Calculated properties

DFT-HSE06 predicts that K3MoO5 in P4/nmm, #129 has a theoretical minimum vertical gap between the valence and conduction bands of 3.55 eV, a ρ of 2.61 g/cm³ and a signed distance to the hull of all other phases (positive above) of 64 meV per atom.
DFT-HSE06 gives SrZn2Ga2N4 in P4/m a theoretical minimum vertical gap between the valence and conduction bands of 2.30 eV and a theoretical band gap with SOC of 2.30 eV.
DFT-r2SCAN gives Be2C2Si in Ibca, #73 a theoretical minimum vertical gap between the valence and conduction bands of 1.23 eV.
DFT-HSE06 predicts that BeS2Zn in Pna21, #33 has a theoretical minimum vertical gap between the valence and conduction bands of 4.75 eV.
DFT-HSE06 gives Ga2S4Sr in Fddd, #70 a theoretical minimum vertical gap between the valence and conduction bands of 3.99 eV and a theoretical band gap with SOC of 3.97 eV. Measurements on it find a band gap of 4.4 eV (orthorhombic).
DFT-HSE06 predicts that Cl6Cs2NaSb double perovskite in Fm-3m, #225 has a theoretical minimum vertical gap between the valence and conduction bands of 4.08 eV and a theoretical band gap with SOC of 3.79 eV.
DFT-HSE06 predicts that Ca2CsLiO10Re2 in Cmcm, #63 has a theoretical minimum vertical gap between the valence and conduction bands of 3.21 eV.
r2SCAN+U gives CaMnAlO4 in Pnma a theoretical minimum vertical gap between the valence and conduction bands of 1.34 eV.
HSE06+D3 gives InNaS2 in R-3m, #166 a theoretical minimum vertical gap between the valence and conduction bands of 3.13 eV, a theoretical band gap with SOC of 2.88 eV, a ρ of 4.23 g/cm³ and a signed distance to the hull of all other phases (positive above) of -87 meV per atom. In the lab, InNaS2 (R-3m) shows a band gap of 2.3 eV.
DFT-HSE06 gives O5Sb2 in P21, #4 a theoretical minimum vertical gap between the valence and conduction bands of 2.94 eV, a theoretical band gap with SOC of 2.94 eV, a ρ of 6.13 g/cm³ and a signed distance to the hull of all other phases (positive above) of -97 meV per atom. As measured, O5Sb2 (C2/c) has a density of 6.7 g/cm³. As measured, O5Sb2 (phase not stated) has a band gap of 3.0 eV (anodic passive film on the metal).
r2SCANh gives LiN3Zr2 in P-3m1, #164 a theoretical minimum vertical gap between the valence and conduction bands of 3.44 eV, a theoretical band gap with SOC of 2.80 eV, a ρ of 5.42 g/cm³ and a signed distance to the hull of all other phases (positive above) of 49 meV per atom.
DFT-r2SCAN predicts that Gd2S3-type O3Y2 has a theoretical minimum vertical gap between the valence and conduction bands of 3.30 eV. When O3Y2 (Ia-3) is measured, the band gap is 5.5 eV.
DFT-r2SCAN gives Hf2Ir2Rh5Sb7Ta4 in P1, #1 a theoretical minimum vertical gap between the valence and conduction bands of 1.40 eV.
DFT-HSE06 gives Cu3K3S7W2 in P21, #4 a theoretical minimum vertical gap between the valence and conduction bands of 0.65 eV and a theoretical band gap with SOC of 0.61 eV.
r2SCAN+rVV10 gives AgAu2TaTe4 in P-42m, #111 a theoretical minimum vertical gap between the valence and conduction bands of 1.54 eV.
DFT-HSE06 gives O5TiW in C2/m, #12 a theoretical minimum vertical gap between the valence and conduction bands of 3.70 eV and a theoretical band gap with SOC of 3.06 eV.